r²SCAN+rVV10 run on amorphous Si3N4 film surface with NH2 and NH site densities of 4.3 and 4.3 nm⁻², respectively, reaction N-H* + Hf(MeCp)2Me(OMe) → N-Hf(MeCp)2Me* + MeOH (Hf(MeCp)2Me(OMe) = methoxo(methyl)bis(methylcyclopentadienyl)hafnium) at a full inhibitor layer of acetylacetone (enol) (bound by Hacac + NH2* → C5H7O2* + NH3; 3.4 per nm²), simulation cell cross-section 1.16 nm² (remark: not checked against measurements; from a constrained structure, not a true saddle; its edge-sharing tetrahedra may be unusually reactive; one patch of a glass that a learned potential made; the slab has a lower form) finished: apparent barrier (transition state vs. separated reactants) = 7.68 eV, energy barrier with respect to the adsorbed state = 8.49 eV, shift of the transition-state energy by the inhibitor, inhibited less uninhibited surface, each at its best site = 7.76 eV
CCSD(T)//ωB97X-D3(BJ) run on the gas-phase dissociative electron attachment e⁻ + SnFCl3 → SnFCl2⁻ + Cl (remark: not checked against measurements) finished: thermochemical threshold at 0 K = -0.53 eV
scalar-relativistic r²SCAN run on free pair of neutral cobalt and lead atoms, lowest state found, repulsive part of V(R), classical collision of moving Co with stationary Pb, lab-frame projectile energy (remark: not checked against measurements) finished: stopping cross section due to elastic nuclear collisions at 128 eV = 210 eV Å², stopping cross section due to elastic nuclear collisions at 385 eV = 401 eV Å², stopping cross section due to elastic nuclear collisions at 1284 eV = 743 eV Å², stopping cross section due to elastic nuclear collisions at 3853 eV = 1240 eV Å²
r²SCAN on r²SCAN+rVV10 geometries run on carbon-doped oxide (SiCOH) with two CH3 for every three Si (amorphous Si27C18O45H54 model), reaction Si-CH3 + NH3 → Si-NH2 + CH4 of one molecule with one Si-CH3 bond, attack on Si bonded to 3 O and 1 C, cleaving one 1.83 Å bond to C that carries 3 H and 1 Si, at 110°, 110° and 113° to that bond, site chosen for low TS energy (remark: barely checked against measurements; the glass is a bond-switching model; probably about 0.2 eV too low, to judge by coupled cluster on molecules) finished: ETS (vs. free gas + empty glass) = 2.01 eV, ETS − E(lowest state of the molecule beside the bond) = 1.48 eV
HSE06 ΔSCF on r²SCAN+rVV10 geometries run on amorphous Al2O3 with 7.2 F per nm², surface Al atom (bonded to F and 3 O, and to N of the adsorbate; 1.5 Å below the adsorbate-free surface's top heavy atom) beside intact adsorbed SiH3(NiPr2), coverage 0.90 per nm² (remark: its lab check passed, but had no case like this; one small patch, and a learned potential made the glass; the surface is metastable, as it has a lower form; a bond of the surface opens) finished: Al 2p3/2 binding energy shift relative to the substrate peak = 0.72 eV
LAK on r²SCAN geometries run on glassy In2O3, In atom (bonded to 6 O; 3.19 Å from the defect) at interstitial H (charge -1; as a hydroxyl; nearest metals In at 2.7 Å, In at 2.7 Å, In at 2.8 Å, In at 3.0 Å and In at 3.1 Å) (remark: such values missed their lab check, which had only other elements; a learned potential made the glass; it may ionize in a larger cell; metals trap two of the electrons, and in HSE06 such forms are almost never as stable as charge +1) finished: ¹¹⁵In nuclear quadrupole coupling constant (C_Q) = 186 MHz
ωB97M-V//ωB97X-D3(BJ) run on gaseous Ni(acac)⁻, anion of: (acetylacetonato)nickel finished: spin multiplicity of the lowest electronic state = 3
harmonic transition-state theory on rev-vdW-DF2 run on CH3Br* → CH3* + Br* on Al/Sc-terminated Al3Sc(111) (remark: this method missed its lab check on barriers) finished: base-10 logarithm of the forward reaction rate constant in s⁻¹ at 200 °C = 9.8, base-10 logarithm of the forward reaction rate constant in s⁻¹ at 300 °C = 10.5, base-10 logarithm of the forward reaction rate constant in s⁻¹ at 400 °C = 11.1, lg(k_rev/s⁻¹) at 300 °C, site-normalised, unit coverages = -3.8, log10 of the reactive sticking probability at 300 °C = 0.0